Computed values

monoclinic As7 Au8 Bi1 O32 in C2 was studied in r2SCAN meta-GGA, where its mass per unit volume equals 6.17 g/cm^3, its E_compound − E_competing phases equals 52 meV/atom and its atomization energy per atom equals 3.63 eV atom⁻¹.
Within r2SCAN meta-GGA, tetragonal strontium gallium oxide Sr12Ga14O33 in I-4 is found to have a mass per unit volume of 4.23 g/cm^3, an E_compound − E_competing phases of 37 meV/atom and an atomization energy per atom of 5.16 eV atom⁻¹.
Y6Al3O2 in I4/mmm was studied in r2SCAN+rVV10, where its mass per unit volume equals 4.19 g/cm^3, its E_compound − E_competing phases equals 112 meV/atom, its atomization energy per atom equals 5.26 eV atom⁻¹ and its N(EF) equals 0.40 per eV per atom.
tetragonal scandium nickel antimonide ScNi4Sb2 in P42/mnm was studied in r2SCAN meta-GGA, where its mass per unit volume equals 8.14 g/cm^3, its E_compound − E_competing phases equals 129 meV/atom, its atomization energy per atom equals 4.33 eV atom⁻¹ and its N(EF) equals 0.57 per eV per atom.
Within r2SCAN meta-GGA, monoclinic ordered Sn0.5Ge0.5Te in Pm is found to have a mass per unit volume of 5.97 g/cm^3, an E_compound − E_competing phases of 34 meV/atom and an atomization energy per atom of 3.04 eV atom⁻¹.
CaGa2P2 in P63/mmc was studied in r2SCAN meta-GGA, where its mass per unit volume equals 3.83 g/cm^3, its E_compound − E_competing phases equals -34 meV/atom and its atomization energy per atom equals 3.72 eV atom⁻¹. Measurements on CaGa2P2 (P63/mmc) find a density of 3.853 g/cm³ (hexagonal, single crystal, 200 K, X-ray density).
orthorhombic YNiAl2 intermetallic in Cmcm was studied in DFT (PBEsol), where its mass per unit volume equals 4.82 g/cm^3, its E_compound − E_competing phases equals -34 meV/atom and its N(EF) equals 0.44 per eV per atom.
Within r2SCAN meta-GGA, tetragonal Nd5Ir3 intermetallic in P4/ncc is found to have a mass per unit volume of 10.42 g/cm^3, an E_compound − E_competing phases of -26 meV/atom and a N(EF) of 0.71 per eV per atom.
Within r2SCAN+rVV10, triclinic vanadium selenide VSe5 in P-1 is found to have a mass per unit volume of 5.16 g/cm^3, an E_compound − E_competing phases of 120 meV/atom, an atomization energy per atom of 3.39 eV atom⁻¹ and a N(EF) of 0.13 per eV per atom.
Within DFT-LDA, B20 CoSi is found to have a mass per unit volume of 7.02 g/cm^3, an E_compound − E_competing phases of -146 meV/atom and a N(EF) of 0.15 per eV per atom. When it is measured, the density is 6.56 g/cm³ (300 K).
hexagonal titanium platinum carbide Ti3PtC2 in P63/mmc was studied in r2SCAN meta-GGA, where its mass per unit volume equals 8.27 g/cm^3, its E_compound − E_competing phases equals 36 meV/atom, its atomization energy per atom equals 6.79 eV atom⁻¹ and its N(EF) equals 0.58 per eV per atom.
Pr3CdN in Pm-3m was studied in r2SCAN meta-GGA, where its mass per unit volume equals 6.95 g/cm^3, its E_compound − E_competing phases equals -28 meV/atom and its N(EF) equals 0.67 per eV per atom.
Ca3MoO6 in R3 was studied in r2SCAN meta-GGA, where its mass per unit volume equals 3.91 g/cm^3, its E_compound − E_competing phases equals 28 meV/atom and its atomization energy per atom equals 5.81 eV atom⁻¹.
Within optB86b-vdW, rhombohedral NdOF in R-3m is found to have a mass per unit volume of 6.65 g/cm^3 and an E_compound − E_competing phases of -49 meV/atom. In the lab, NdOF (phase not stated) shows a density of 6.69 g/cm³.
tetragonal platinum silver silicide Pt15AgSi8 in I-4m2 was studied in r2SCAN meta-GGA, where its mass per unit volume equals 14.47 g/cm^3, its E_compound − E_competing phases equals 37 meV/atom, its atomization energy per atom equals 5.92 eV atom⁻¹ and its N(EF) equals 0.23 per eV per atom.
Within r2SCAN+U, TlCrF4 in C2/c is found to have a mass per unit volume of 6.30 g/cm^3 and an E_compound − E_competing phases of -27 meV/atom.
trigonal MgPt2Ga2 intermetallic in P-3m1 was studied in r2SCAN meta-GGA, where its mass per unit volume equals 10.92 g/cm^3, its E_compound − E_competing phases equals 6 meV/atom, its atomization energy per atom equals 4.49 eV atom⁻¹ and its N(EF) equals 0.31 per eV per atom.
Within r2SCAN meta-GGA, orthorhombic manganese iron silicide MnFe4Si3 in Cmcm is found to have a mass per unit volume of 6.46 g/cm^3, an E_compound − E_competing phases of -7 meV/atom, an atomization energy per atom of 4.78 eV atom⁻¹ and a N(EF) of 0.42 per eV per atom.
Within r2SCAN+rVV10, tetragonal Cu1 Ga1 Ge1 Te4 in I-4 is found to have a mass per unit volume of 5.87 g/cm^3, an E_compound − E_competing phases of -6 meV/atom and an atomization energy per atom of 3.24 eV atom⁻¹.
Within r2SCAN meta-GGA, SrNb15C8 in Cm is found to have a mass per unit volume of 7.50 g/cm^3, an E_compound − E_competing phases of 191 meV/atom, an atomization energy per atom of 7.02 eV atom⁻¹ and a N(EF) of 0.49 per eV per atom.
triclinic rubidium chromium oxide Rb2Cr2O7 in P-1 was studied in r2SCAN meta-GGA, where its mass per unit volume equals 3.28 g/cm^3, its E_compound − E_competing phases equals -26 meV/atom and its atomization energy per atom equals 4.61 eV atom⁻¹. In the lab, Rb2Cr2O7 (P-1) shows a density of 3.125 g/cm³ (triclinic).
Within r2SCAN meta-GGA, Mo2Ga2C in P-3m1 is found to have a mass per unit volume of 8.00 g/cm^3, an atomization energy per atom of 4.90 eV atom⁻¹ and a N(EF) of 0.74 per eV per atom.
Within r2SCAN+rVV10, orthorhombic SnSe in Pnma is found to have a mass per unit volume of 6.01 g/cm^3, an E_compound − E_competing phases of -93 meV/atom and an atomization energy per atom of 3.54 eV atom⁻¹. Experiment gives it a density of 6.18 g/cm³ (orthorhombic) and a cohesive energy of 619 kJ/mol (heats of formation).
half-Heusler MnPtSn in F-43m was studied in r2SCAN meta-GGA, where its mass per unit volume equals 10.25 g/cm^3, its E_compound − E_competing phases equals -17 meV/atom, its atomization energy per atom equals 4.61 eV atom⁻¹ and its N(EF) equals 0.56 per eV per atom.